We ran r2SCAN+rVV10 on the reaction As-Se + HF → As-F + H-Se of one molecule with one As-Se bond in amorphous As2Se3 (at one 2.43 Å bond picked for a low product, with the attacked As bonded to 3 Se, and the leaving Se to 2 As at an angle of 88° to the bond, at the transition state) (remark: a learned potential made the glass; other bonds change too; the highest of 3 saddles) and found that its imaginary-mode wavenumber with the rest of the host held rigid is 305 cm⁻¹, its internuclear distance r between the attacked arsenic and the leaving selenium is 2.65 Å, its distance between the attacked As and the F of the molecule is 3.31 Å, its distance between the F of the molecule and the transferred H is 1.63 Å and its distance d(Se–H) between the leaving and transferred atoms is 1.52 Å. When the cleavage of the Si–N bond of SiF2-NH in cyclic SiF2NH(SiH2NH)3, a cluster model for silicon nitride, by aqueous HF2⁻ (1 M etchant, 3 more waters treated explicitly, associative channel) is calculated with ωB97M-V/C-PCM//B3LYP-D4 (remark: this method missed its lab check; ωB97M-V's Si-N barriers are far below those from measured etch rates), the maximum Gibbs energy rise from the reactants or any minimum to a later transition state at 25 °C is 38.9 kJ/mol and the common logarithm of the transition-state theory (TST) rate per bond per second in 1 molar etchant at 25 °C is 6.0. When Ir(cyclo[C(CH2)CHCHCHCH]) adsorbed on Ir(100) is calculated with r2SCAN+rVV10//rev-vdW-DF2 (remark: the same calculation in rev-vdW-DF2 missed its lab check; an adsorbate's ring lies on the surface, and has nearly left its metal), the E_form (ref. Ir(s), CH4(g), H2(g)) is 4.82 eV. We ran ωB97X-D3(BJ) on the gas-phase ligand exchange HfHI3 + BH3 → HfH2I2 + BH2I and found that its new Hf–H bond length in the first product is 1.83 Å, its Mayer bond order of the new Hf-H bond in the first product is 0.98, its net atomic charge of Hf in the first product by Hirshfeld partitioning is 0.55 e, its d(B–I) of the new bond in the second product is 2.10 Å, its MBO of the newly formed B–I bond in product 2 is 1.36 and its Hirshfeld charge on B in the second product is 0.12 e. When a Zn atom (neighbours O at 1.99, 2.05, 2.06 and 2.07 Å; H at 1.82 Å; nearest metal Zn at 2.89 Å; 1.82 Å from the defect) at interstitial H (charge -1; as H on metal; nearest metals Zn at 1.8 Å, In at 2.0 Å, Zn at 2.8 Å, Zn at 3.0 Å and In at 3.0 Å) in amorphous In-Zn oxide (In:Zn = 1:2) is calculated with LAK on r2SCAN geometries (remark: such values missed their lab check; a learned potential made the glass; usually not the lowest form at this charge), the ⁶⁷Zn quadrupole coupling C_Q (eQV_zz/h) is 11.5 MHz and the quadrupole asymmetry parameter η is 0.67. We ran HSE06 ΔSCF on r2SCAN geometries on the Cl-Zn pair (Cl_{O}–Zn_{Al}) in alpha-aluminum oxide (R-3c, no. 167) (charge 0, atom: Zn with 5 O at 1.86 to 2.41 Å and 1 Cl at 2.35 Å, part of the defect) (remark: such values missed their lab check, which had only other elements) and found that its Zn 2p XPS chemical shift vs. Zn on the Al site (q = -1) is 0.86 eV. We ran RPBE//rev-vdW-DF2 on the reaction Al(N(CH3)2)(Me-amd)* → Al(Me-amd)* + N(CH3)2* on Al-terminated NiAl(100) (Me-amd: N,N'-dimethylacetamidinate) (remark: this method puts whole depositions too far uphill) and found that its ΔrE for separately adsorbed species is -0.31 eV. When PH3* on Al-terminated Ni2Al3(10-11) is calculated with detailed balance with unit sticking on r2SCAN+rVV10//rev-vdW-DF2 (remark: the same calculation in rev-vdW-DF2 missed its lab check on binding energies), the log10 of the rate constant for desorption in s⁻¹ at 200 °C is 7.6, the log10 of the rate constant for desorption in s⁻¹ at 300 °C is 8.8 and the log10 of the rate constant for desorption in s⁻¹ at 400 °C is 9.7. When the bound N–vacancy pair, with the vacancy on the Si site, in nickel disilicide (Fm-3m, no. 225) (vacancy creation plus N insertion beside 3 Si and 1 Ni, NH3 dissociating to supply N and give off H2, removed Si at the pure element's chemical potential) is calculated with r2SCAN+rVV10 on rescaled r2SCAN geometries (remark: not checked against measurements), the solution energy without ZPE correction is 2.56 eV and the ΔE_sol (with r2SCAN ZPE correction) is 2.16 eV. When gaseous VO(NH2)2 (name: diamidooxovanadium) is calculated with binary-encounter-Bethe (BEB) theory on G0W0 levels//ωB97X-D3(BJ) (remark: not checked against measurements), the kiz (Maxwellian, Te = 2 eV) is 3.1e-16 m³/s, the kiz (Maxwellian, Te = 3 eV) is 2.4e-15 m³/s, the kiz (Maxwellian, Te = 5 eV) is 1.5e-14 m³/s and the kiz (Maxwellian, Te = 10 eV) is 7.6e-14 m³/s. We ran HSE06 hybrid DFT on the Ga-W pair (Ga_{Zn}–W_{In}) in IGZO (P2/m, no. 10) (ordered-cation cell, In site, coordination number 6 (O), d_avg = 2.19 Å, M = 1 μB (q = +3), M = 2 μB (q = +2)) (remark: the pair isn't bound at some charges; such energies were too low in their lab check) and found that its optical ionization energy (vertical) for electron detrapping from charge +2 is 1.65 eV and its vertical PL energy, valence band hole captured by the defect at q = +2 is 1.37 eV. We ran HSE06 ΔSCF on r2SCAN+rVV10 geometries on a surface Ge atom (bonded to 3 Ge, and to Si of the adsorbate; 0.5 Å below the adsorbate-free surface's top heavy atom; one of 2 alike) beside the adsorbed product of the step Si2Cl6 → SiCl3* + SiCl3* (SiCl3 = trichlorosilyl) on Ge(100)-p(2×2) (clean, buckled dimers) (adsorbate coverage of 0.78 per nm²) (remark: its lab check passed, but had no case like this; a 3p hole stands in for the 3d one; the product may have lower forms) and found that its EB(Ge 3d5/2) (adsorbate-free surface E_vac = 0, calibrated to one experimental line) is 33.92 eV and its binding energy offset of the germanium 3d5/2 photoemission peak from the substrate's own peak is 0.09 eV. When a Mo atom (in ClMoO2; bonded to 2 O and Cl, and to O of the surface) of reacted MoO2Cl2 (split into ClMoO2 (on O and Ti) and Cl (on Ti)) on clean rutile TiO2(110) surface (adsorbate coverage of 0.87 per nm²) is calculated with PBEsol ΔSCF on r2SCAN+rVV10 geometries (remark: not checked against measurements; other products may be lower; less sure, as electrons probably drifted into a level that the hole pulls down; less sure for a transition metal in a compound), the chemical shift of the molybdenum 3d5/2 binding energy relative to Mo with 2 O and 2 Cl neighbours in MoO2Cl2 vapour is -1.28 eV. We ran r2SCAN meta-GGA on an O atom (bonded to 2 In and 1 Zn at 1.93 to 2.07 Å) in a-InGaZnO (In:Ga:Zn = 1:1:2) (pristine structure from quench run 7) (remark: such values missed their lab check; a learned potential made the glass) and found that its oxygen-17 quadrupolar coupling C_Q is 3.67 MHz and its quadrupole asymmetry parameter η is 0.29. When Pd substituting for Zr in monoclinic zirconium dioxide (P21/c, no. 14) (total magnetic moment 1 μB for q = -1 and 0 μB for q = -2, metastable configuration at q = -1) is calculated with HSE06 hybrid DFT (remark: such energies were too low in their lab check), the vertical luminescence energy for conduction-band electron capture, initial defect charge -1 is 2.02 eV and the optical ionization energy (vertical) for electron detrapping from charge -2 is 4.37 eV. When the non-close-packed step running along [11-2] on the (111) surface of nickel (Fm-3m, no. 225) (non-reconstructed (243) vicinal slab, 1 ML step height, 7.3 Å terrace width) is calculated with GGA-PBEsol (remark: the same calculation in r2SCAN+rVV10 missed its lab check), the step energy per repeat unit along the edge is 859 meV and the step line energy is 202.5 meV/Å. When one He atom in amorphous La2O3 (at one cell's lowest site, centred 2.8 Å from the nearest atom of the undisturbed glass, closest contact He to La 2.82 Å) is calculated with r2SCAN on r2SCAN+rVV10 geometries (remark: not checked against measurements; a learned potential made the glass), the E_sol (vs. free gas, < 0 if bound) is 0.09 eV. When the reaction Y-O-H* + Zr(NMe2)4 → Y-O-Zr(NMe2)3* + HNMe2 (next cycle's ligand exchange; following O-H* + YCp3 → O-Y(C5H5)2* + CpH and then O-Y(C5H5)2* + H2O → O-Y(C5H5)(OH)* + CpH and then O-Y(C5H5)(OH)* + H2O → O-Y(OH)2* + CpH; the grafted Y is bonded to three O and one OH of the surface) on SiO2(101) (α-cristobalite, 4.9 single silanols/nm²) (in-plane supercell area of 1.63 nm²) is calculated with HSE06-D3(BJ)//r2SCAN+rVV10 (remark: a surface group had already gained or lost an atom, unlike in the equation; the starting fragment isn't quite the equation's), the position of the reacted slab's lowest empty electronic state relative to E_vac after release of any product gas is -0.88 eV. When H interstitial near the m-HfO2(001)/a-SiO2 interface (0.2 Å deep in the amorphous SiO2 measured from interface #2, number of bonds: 1 to O for charge +2 e, 1 to Hf and 1 to Si for charge -1 e) is calculated with r2SCAN meta-GGA (remark: one site in one model; a metastable level in HSE06; includes a wider rearrangement of the stack; its rebonding leaves an atom further out short of a bond; the H stays a proton, with its electrons on the stack's own atoms; the same calculation in HSE06 missed its lab check), the trap energy above the monoclinic HfO2 valence band, +1/0 transition is 3.84 eV and the trap energy above the monoclinic HfO2 valence band, 0/-1 transition is 2.77 eV. We ran HSE06 ΔSCF on an O atom (bonded to 2 Si at 1.62 to 1.63 Å with an angle of 130°; 6.2 Å into the amorphous SiO2 from the interface) in a stack of amorphous-SiO2/β-Ga2O3(001) stack (remark: atoms' shifts narrowly missed their lab check; one small model of the interface; includes this model's interface dipole) and found that its O 1s core-level shift relative to the mean binding energy inside the β-Ga2O3 is 0.81 eV. When SiH3N(CH3)2 adsorbed on Si-terminated CoSi2(111) precovered with 3.4 acac per nm² (1.49 nm² cell, acac: acetylacetonate) is calculated with rev-vdW-DF2 (remark: this method missed its lab check on clean surfaces; the surface itself rearranges; the layer rearranges into a lower form than its reference; an adsorbed state may be short-lived; it may split as it lands; the layer has a lower arrangement that the search missed; the clean surface's cell may differ in width; it binds differently on the clean surface), the adsorption energy difference from the bare surface (positive if weaker) is 0.68 eV. We ran HSE06 hybrid DFT on a regular Ge-Ge bond with 2 added H atoms near the GeO2/Ge(001) interface (distance from interface 1 into the Ge: 1.1 Å) (remark: one site in one model; one charge is only metastable; the passivant doesn't stay bonded at the defect; its depth differs with its charge; this method missed its lab check) and found that its trap energy ET − EV for the +1/0 transition, referenced to the Ge valence band is -0.04 eV. We ran r2SCAN meta-GGA on scandium trialuminide (Pm-3m, no. 221) (Cu3Au-type structure, (111) biaxial tension, in-plane strains equal, out-of-plane direction relaxed) (remark: past the first instability in r2SCAN) and found that its ΔV/V0 at 24% biaxial strain is 38.6 % and its ΔV/V0 at 26% biaxial strain is 41.1 %. We ran HISS on the Hf-vacancy pair (Hf_{Ga}–V_{Ga}) in β-gallium(III) oxide (4-fold O-coordinated Ga site (mean distance 1.84 Å) and 4-fold O-coordinated Ga site (mean distance 1.84 Å), total magnetic moment 2 μB for q = 0 and 1 μB for q = -1) (remark: it has rearranged away from the named sites; one charge is never the lowest (negative U); the host also self-traps holes; such values missed their lab check) and found that its vertical PL energy, valence band hole captured by the defect at q = -1 is 1.15 eV and its vertical photoionisation energy for hole release from charge state 0 is 4.03 eV. We ran HSE06 hybrid DFT on lanthanum-doped Hf0.25Zr0.75O2 in the polar Pca2_1 phase, La on 6.25% of cation sites with compensating V_O on 1.56% of O sites (0 GPa, Zr23Hf7La2O63 quasirandom supercell, single configuration, single domain, 1-axis on the long axis, 3-axis on the polarization vector as defined from cubic fluorite) (remark: not checked against measurements) and found that its piezoelectric strain constant d33 is -1.7 pm/V, its piezoelectric strain constant d31 is -4.6 pm/V, its piezoelectric strain constant d32 is -2.7 pm/V, its piezoelectric strain constant d15 is -6.2 pm/V, its piezoelectric strain constant d24 is 6.3 pm/V and its d33,f (clamped film, along c) is -3.82 pm/V. When Nb at the Rh(111)/TiN(111) coincidence interface with Ti-terminated TiN (one solute per 1.00 nm² of interface, lattice-matched at 16:13 surface cells with a 13.9° twist, mismatch strain of -0.4% and -0.4% taken up by TiN) is calculated with r2SCAN meta-GGA (remark: not checked against measurements; an idealized interface, with no sites tried inside the TiN; the conductor would break within itself first), the free-surface segregation energy of a solute from a substitutional site in bulk Rh to the TiN fracture surface (negative if bound) is 3.38 eV. We ran PBEsol on HSE06 geometries on Ti on Al's site in wurtzite AlN (P63mc) (charge -1, spin 1, about C3v symmetry) and found that its N↑ − N↓ summed over all Al atoms is 0.29 electrons, its N↑ − N↓ summed over all N atoms is 0.29 electrons and its N↑ − N↓ summed over all Ti atoms is 1.42 electrons. When the surface reaction SiH3N(CH3)2(a) → N(CH3)2(a) + SiH3(a) on NiSi(010) terminated by both Ni and Si atoms (cell with b < a < c) is calculated with rev-vdW-DF2 (remark: this method missed its lab check), the ETS − EIS, with the adsorbed reactant as initial state is 0.44 eV and the energy of the activated complex relative to the reactant in the gas phase is -1.27 eV. We ran r2SCAN+rVV10 on a single Se atom with free-standing graphene containing a 21.8° tilt boundary of 5- and 7-membered rings (at the maximum of the minimum-energy path through the sheet) (remark: bonds of the sheet break open) and found that its guest harmonic frequency ω (highest mode, sheet held rigid) is 412 cm⁻¹ and its 2nd highest harmonic vibrational frequency of the guest (sheet fixed) is 329 cm⁻¹. We ran PBEsol on HSE06 geometries on the Ca-Hf pair (Ca_{Y}–Hf_{Y}) in cubic yttria (Ia-3, no. 206) (charge +1, spin 1/2, on the Y site with 6 O at a mean 2.28 Å and the Y site with 6 O at a mean 2.28 Å, about C1 symmetry, nucleus: Ca with 6 O at 2.34 to 2.51 Å, part of the defect, 2.51 Å from the atom with the most spin) and found that its ⁴³Ca nuclear quadrupole coupling constant is -4.51 MHz and its Voronoi atomic spin population ρ is -0.001 electrons. We ran B3LYP-D4/C-PCM with no outer waters on aqueous [Cr(C10H12N2O8)]⁻ (distorted octahedral, quartet, ligand bound by 2 amine N and 4 carboxyl O; ligand, in any protonation state: ethylenediaminetetraacetate) and found that its ZPVE is 631.2 kJ/mol and its CN of Cr is 6. We ran ωB97M-V//ωB97X-D3(BJ) on W(OH)Br4 + H2O → W(OH)2Br3 + HBr (gas-phase protonolysis) and found that its Eckart tunnelling factor κ at 100 °C for the highest TS is 1.3, its Eckart tunnelling factor κ at 200 °C for the highest TS is 1.2, its Eckart tunnelling factor κ at 300 °C for the highest TS is 1.1 and its Eckart tunnelling factor κ at 400 °C for the highest TS is 1.1.